Computed values

At the HISS level, the (100) surface of Fe4Ni5 in I4/mmm (15.0 Å film) (remark: doubtful) shows a spin polarisation near the Fermi level of 24.07 %.
At the DFT (r2SCAN) level, Zr2NbCN2 in P-3m1, no. 164 shows a volume of 11.9 Å³/atom.
According to HISS, a freestanding sheet of VPO5 in P4/nmm, no. 129 (1-layer slab) has an electron affinity of 5.43 eV.
At the r2SCAN+SOC level, a platinum-for-rhodium substitution in Ca2Rh in Fm-3m, no. 225 (substitution level 1/16) shows a density of states within about 0.4 eV of the Fermi level of 0.606 states/eV per atom.
At the HSE12s+SOC level, the (110) facet of Ta3Ru2Al in P4/mmm, no. 123 (6.3 Å thick film) shows a calculated band gap of 0.00 eV.
According to rMS-RPBEl, the (110) facet of LaNiBi in F-43m, no. 216 (7.0 Å thick film) has a work function of 3.24 eV.
According to hybrid DFT (HSE06), Zr2RhNiCu2In2 in P-4m2 has a density of states within about 0.4 eV of the Fermi level of 0.449 states/eV per atom.
According to DFT (PBEsol), K2TlBr3 in Immm, no. 71 has a bulk modulus of 17 GPa.
According to r2SCAN+D3(BJ), CaSb2F12 in C2, no. 5 has a lattice constant a of 5.147 Å, a lattice constant b of 8.857 Å, a lattice constant c of 9.640 Å, a density of 3.936 g/cm³, a mean distance to the nearest neighbour of 1.920 Å and a β of the conventional cell of 100.8 °.
At the PET-MAD-S 1.6 (machine-learned potential) level, MgCdSn8Te10 in P4/m shows a shear modulus (Hill average) of 20.70 GPa, a Young's modulus (Hill average) of 52.79 GPa, a highest zone-centre vibration of the computed cell of 168.5 cm⁻¹, an energy of mixing from CdSn4Te5 and MgSn4Te5 in the I4/m structure of -0.039 meV/atom, a Poisson's ratio (Hill average) of 0.275 and a longitudinal speed of sound in a polycrystal of 3.274 km/s.
At the PET-OMAD-S (machine-learned potential) level, a cadmium-for-tin substitution (site 1 of 2) in Pd12AgSn3 in P4/mmm, no. 123 (substitution level 1/6) shows a substitution energy of 1.07 eV.
At the DFT (PBEsol) level, a rhodium-for-cobalt substitution (site 2 of 3) in La2Co3RuGe4 in C222, no. 21 (substitution level 1/9) (remark: doubtful) shows a net spin moment of the cell of 2.407 μB.